Computed values

PET-OMat-S (machine-learned potential) run on AlGe2Sb (No. 122) finished: incompressibility = 50 GPa
DFT-r2SCAN run on Na9Li6Mg (R3m), close pair (remark: doubtful: it includes the strain energy of another functional's geometry) finished: energy of the pair relative to the two isolated defects = -0.367 eV